crystal, space group, theory, result
BaIr, P63/mmc, r2SCAN+rVV10, absorption of a small sphere in water (400 to 700 nm) 15 μm²/μm³; absorption of a small sphere in water (700 to 1350 nm) 6.2 μm²/μm³
La3Mg4In4, Immm, r²SCAN, mean Bader basin volume (La) 27.0 Å³; mean Bader basin volume (Mg) 9.1 Å³; mean Bader basin volume (In) 46.0 Å³
La5Ge3, P63/mcm, r²SCAN, log moment slope with log volume -1.38; hydrostatic bulk modulus 52.4 GPa
Y2Ga12Al, P4/nbm, r²SCAN, states at the Fermi level 0.17 per eV per atom
alpha-manganous sulfate, -, r2SCAN+U, nearest neighbours (S–O) 1.46 Å; nearest neighbours (Mn–O) 2.11 Å
BaScAs, P4/nmm, r2SCAN+rVV10, states at the Fermi level 0.73 per eV per atom
CaNi3B2, P6422, r²SCAN, states at the Fermi level per eV per atom of its element (Ca 3d) 0.11; states at the Fermi level per eV per atom of its element (Ni 3d) 0.34; states at the Fermi level per eV per atom of its element (B 2p) 0.22
CaMgBi2, P4/nmm, r2SCAN+rVV10, mean Bader basin volume (Ca) 16.0 Å³; mean Bader basin volume (Mg) 7.9 Å³; mean Bader basin volume (Bi) 46.9 Å³